First-principles data

[DFT-PBEsol] NbV₃Au₄Al₄ [C2/m, monoclinic] (remark: not the ground state): net moment = 0.41 μB per atom
[SCAN] Li₂CrOCl₅ [Cm, monoclinic]: net moment = 0.11 μB per atom
[B1WC] Mg₃Mn₃Se₄Te₂ [P3m1, trigonal] (remark: not the ground state): net moment = 1.25 μB per atom
[PBEsol+SOC] Co4Al4SiGe3 [I4mm]: net moment = 0.14 μB per atom
[rVV10] PbFe₂I₆ [C2/m, monoclinic], at the lattice parameters of PbMn₂I₆: net moment = 0.89 μB per atom
[DFT (r2SCAN)] SmAs₂O₄Br [P4/mmm, tetragonal]: net moment = 0.62 μB per atom
[r²SCAN+SOC] CoSnF6 [R-3]: net moment = 0.37 μB per atom
[DFT-PBEsol] Sr₂MoH₂ [Fmmm, orthorhombic]: net moment = 0.79 μB per atom
[TASK] CuFeI₄ [I4̄, tetragonal] (remark: not the ground state): net moment = 0.83 μB per atom
[r²SCAN+rVV10] CoPtCu10 [C2/m]: net moment = 0.15 μB per atom
[rMS-RPBEl] Co₂AgAl [P3m1, trigonal]: net moment = 0.87 μB per atom
[r²SCAN+rVV10] rhombohedral LaFeO₃, (0001)-plane biaxial strain: +1.2%: net moment = 0.99 μB per atom [expt.: unstrained LaFeO3 (orthorhombic perovskite, Pnma): saturation moment per atom 0.0088 μB (single crystal, in a saturating field, weak ferromagnetic moment of canted antiferromagnet)]